DFT results

MS1 predicts that C15 TiCo2 (space group Fd-3m) has a ΔHf of -0.27 eV/atom.
DFT-PBEsol predicts that RhAl3 (space group P63/mmc) (remark: without LO-TO splitting) has a highest Γ-point phonon frequency of 388 1/cm.
DFT-PBEsol predicts that CdSnF6 (space group Fm-3m) has a static dielectric constant of 5.3.
DFT-HSE06 predicts that LiCuGa2Se2S2 (space group C2) has an average distance d_avg from Se to the 4 nearest atoms of 2.447 Å and an average distance d_avg from S to the 4 nearest atoms of 2.327 Å.
DFT-PBEsol gives AgPbBr2Cl (space group Pm) an a-axis lattice constant of 5.920 Å, a unit-cell parameter b of 4.349 Å, a c-axis length of 7.192 Å, a crystallographic density Dx of 4.908 g cm⁻³, a nearest-neighbor distance averaged over all atoms of 2.673 Å and a mean Br NN distance of 2.634 Å.
BEEF-vdW predicts that Zr2SSe3 (space group P-3m1) has a B0 of 22 GPa.
Hartree-Fock predicts that KTe (dipotassium ditelluride) (space group P63/mmc) (remark: without LO-TO splitting) has a highest Γ-point phonon frequency of 193 1/cm.
DFT-r2SCAN gives LaZr3N4 (space group Pm-3m) a V/N of 13.6 Å³ per atom.
PET-OMAD-S (machine-learned potential) predicts that In2AlN3 (space group Fmm2) has a lowest Γ-point phonon frequency excluding acoustic modes (imaginary reported as negative) of -219.1 1/cm.
SG4 predicts that VMnGa2 (space group F-43m) has a lowest Γ-point phonon frequency excluding acoustic modes (imaginary reported as negative) of 147.2 1/cm.
r2SCAN+D3(BJ) predicts that InSbSe3 (space group Cmc21) (-3% uniaxial strain along [100]) has an a-axis lattice constant of 3.833 Å, a unit-cell parameter b of 20.04 Å, a c-axis length of 6.906 Å, a crystallographic density Dx of 5.929 g cm⁻³, a nearest-neighbor distance averaged over all atoms of 2.707 Å and a minimum distance from Se to its nearest neighbors of 2.688 Å. Measurements on unstrained InSbSe3 (α, orthorhombic) find a density of 6.16 g/cm³.
DFT-r2SCAN gives CSi3 (space group Cmcm) a V/N of 14.9 Å³ per atom.
GW (G0W0 from r2SCAN) predicts that MgBeCd4Se2Te4 (space group C2) has a theoretical band-gap energy of 2.09 eV.
r2SCAN+D3(BJ)-ATM predicts that RbCuSe (space group I4/mmm) has a conduction-band effective mass of 0.52 m_e.
DFT-r2SCAN gives RbCsO (space group F-43m) a V/N of 28.4 Å³ per atom.
AM05 predicts that Pb2Zn2S3Se (space group R-3m) (remark: doubtful: it includes the strain energy of another functional's geometry) has a ΔHf of -0.40 eV/atom.